compound; space group; functional; result; measured
O6PtRb3Sr2; C2/m, monoclinic; hybrid DFT (HSE06); "largest magnitude of the magnetisation integrated over one Pt-centred atomic sphere 0.41 μB; largest magnitude of the magnetisation integrated over one O-centred atomic sphere 0.11 μB"; -
Ag2Br6CrNa; R3, rhombohedral; hybrid DFT (HSE06); largest magnitude of the magnetisation integrated over one Cr-centred atomic sphere 2.94 μB; -
Br6CaCs2Mn; P-3m1, trigonal; hybrid DFT (HSE06); largest magnitude of the magnetisation integrated over one Mn-centred atomic sphere 4.56 μB; -
Ag2Cl13; P-1; hybrid DFT (HSE06); "largest magnitude of the magnetisation integrated over one Ag-centred atomic sphere 0.18 μB; largest magnitude of the magnetisation integrated over one Cl-centred atomic sphere 0.13 μB"; -
AgBaF8Pb2; P-1, triclinic; hybrid DFT (HSE06); largest magnitude of the magnetisation integrated over one Ag-centred atomic sphere 0.61 μB; -
hexagonal cobaltous oxide; -; hybrid DFT (HSE06); largest magnitude of the magnetisation integrated over one Co-centred atomic sphere 2.48 μB; CoO (Fm-3m): ordered moment = 3.8 μB (for Co, bulk)
Ba2FeTiO6; P3m1; hybrid DFT (HSE06); "largest magnitude of the magnetisation integrated over one Fe-centred atomic sphere 3.96 μB; largest magnitude of the magnetisation integrated over one O-centred atomic sphere 0.20 μB"; -
Fr2LiMn3F12; R-3; hybrid DFT (HSE06); largest magnitude of the magnetisation integrated over one Mn-centred atomic sphere 3.27 μB; -
Ca2NbO6W; P2_1/c, monoclinic; hybrid DFT (HSE06); largest magnitude of the magnetisation integrated over one W-centred atomic sphere 1.30 μB; -
CdK3Np2O9; P-3m1, trigonal; hybrid DFT (HSE06); largest magnitude of the magnetisation integrated over one Np-centred atomic sphere 0.98 μB; -
Cs2CuO4Pd; Amm2, orthorhombic; hybrid DFT (HSE06); "largest magnitude of the magnetisation integrated over one Pd-centred atomic sphere 0.43 μB; largest magnitude of the magnetisation integrated over one O-centred atomic sphere 0.23 μB"; -
Cl3MnO; P4_2/mnm, tetragonal; hybrid DFT (HSE06); "largest magnitude of the magnetisation integrated over one Mn-centred atomic sphere 2.62 μB; largest magnitude of the magnetisation integrated over one O-centred atomic sphere 0.62 μB; largest magnitude of the magnetisation integrated over one Cl-centred atomic sphere 0.19 μB"; -
NaBaFeCmO6; F-43m, cubic; hybrid DFT (HSE06); "largest absolute local magnetic moment on Cm (within atomic spheres) 5.17 μB; largest magnitude of the magnetisation integrated over one Fe-centred atomic sphere 3.71 μB; largest magnitude of the magnetisation integrated over one O-centred atomic sphere 0.13 μB"; -
Ni5SiSe2; I4/mmm; hybrid DFT (HSE06); largest magnitude of the magnetisation integrated over one Ni-centred atomic sphere 0.55 μB; -
F5FeZn; P-1, triclinic; hybrid DFT (HSE06); largest magnitude of the magnetisation integrated over one Fe-centred atomic sphere 4.12 μB; -
K3CeCr2O8; Cm; hybrid DFT (HSE06); largest magnitude of the magnetisation integrated over one Cr-centred atomic sphere 1.40 μB; -